Calculated properties

Q: What does PBEsol give for SnHg4Se2Te3 (space group R-3m, no. 166)?
A: The atomic volume is 26 A^3/atom.

Q: What does rVV10 give for C16H10ZnN4O2 (space group P-1) (remark: doubtful)?
A: The a is 4.002 Å, the cell parameter along the b axis is 8.179 Å, the lattice constant c is 10.35 Å and the average Zn-site bond length (2 nearest neighbors) is 1.937 Å.

Task: estimate the HISS result for Lu2C (space group R-3m, no. 166).
Answer: bulk modulus K 82 GPa

Q: What does MACE-MPA-0 (machine-learned potential) give for Cu2ZnSiS2Se2 (space group Fmm2) (at 8 GPa)?
A: The atomic volume is 18 A^3/atom.

Task: estimate the optPBE-vdW result for C12H4F4I2O2 (space group P-1, no. 2) (remark: doubtful: the cell isn't fully relaxed).
Answer: E_f -0.4 eV per atom

Task: estimate the PET-OMat-S (machine-learned potential) result for VHgF6 (space group R-3, no. 148).
Answer: atomic volume 16 A^3/atom

Q: What does r2SCAN give for Zr4AlN5 (space group R-3m) (on the lattice of Zr4CrN5)?
A: The density of states within about 0.2 eV of the Fermi energy is 0.215 states/eV per atom.

Q: What does r2SCAN give for La2FeGaC (space group P4/mmm)?
A: The atomic volume is 22 A^3/atom.